| Formula | System | Functional | Mean distance from C to 2 Al neighbours (for the defect's C) [Å] |
|---|---|---|---|
| 2H-aluminium nitride | V_N-C_N associate, charge state +2, Cs symmetry | RPBE at r2SCAN's lattice | 1.879 |